Simulation summary

compound  symmetry  case  method  specific surface energy [J m⁻²]
Sc2ZrN3(001)  Immm  14.3 Å thick film  r2SCAN  2.78